{"formula": "amorphous SiO2 with 4.1 OH per nm²", "case": "band of the antisymmetric Si-O stretch of O bonded to two Si (one mode per cell) at the reacting site before the step O-H* + O-SiH3* → (O)2SiH2* + H2 (earlier: SiH3(NiPr2) binds at O-H and loses NiPr2 as HNiPr2), 1.5 nm² cell", "xc": "rev-vdW-DF2", "remark": "such values missed their lab check in r2SCAN+rVV10; one small patch, and a learned potential made the glass", "vibrational frequency in the harmonic approximation [cm^-1]": 1025}